| formula | system | method | remark | activation barrier from the adsorbed reactant [eV] | energy of the transition state relative to the gas-phase reactant [eV] |
|---|---|---|---|---|---|
| surface reaction Rh(CH2CHCH2)(CO)2_ads → Rh(CH2CHCH)(CO)2_ads + H_ads on Rh(211) with 7.5 × 10¹⁴ cm⁻² of preadsorbed O | surface cell area 1.07 nm² | rev-vdW-DF2 | this method missed its lab check on clean surfaces' barriers; the layer rearranges into a higher form than its reference, and a lower one may exist | 0.58 | -1.87 |